Computed values

MgScRhPt (F-43m) was studied in PBEsol (remark: doubtful), where its DOS within ~0.4 eV of EF equals 0.391 states/eV per atom.

Within PET-OMat-S (machine-learned potential), PbCdSnS3 (P3m1) is found to have an incompressibility of 57 GPa.

a (11-20)-oriented TiAlN2 surface (R-3m) (7.2 Å thick layer) was studied in r2SCAN, where its workfunction equals 3.68 eV.

Within r2SCAN, a (0001)-oriented Ca4Zn2Al surface (R-3m) (8.4 Å thick layer) is found to have a DOS within ~0.2 eV of EF of 0.617 states/eV per atom.

Within PET-MAD-S 1.6 (machine-learned potential), a (110)-oriented ordered Ta0.8Nb0.2W surface (P4/mmm) (9.1 Å thick layer) is found to have a surface energy γ of 2.99 J/m².

The (100) surface of Ta3Mo (C2/m) (13.8 Å film) was studied in PET-MAD-S 1.6 (machine-learned potential), where its surface energy γ equals 2.71 J/m².

Within PET-MAD-S 1.6 (machine-learned potential), CaLa4Te5 (I4/mmm) is found to have a C44 of 9.66 GPa, a Poisson's ratio (Hill) of 0.319, a longitudinal wave velocity of the polycrystalline aggregate of 3.669 km s⁻¹, a S-wave velocity of the polycrystalline material of 1.893 km s⁻¹ and a Debye temperature from elastic wave velocities of 195.8 K.

Within HSE06, an atomically thin sheet of SnSSe is found to have a cell length a of 3.744 Å, a b lattice parameter of 6.471 Å and a distance between the outermost atomic planes of 3.191 Å.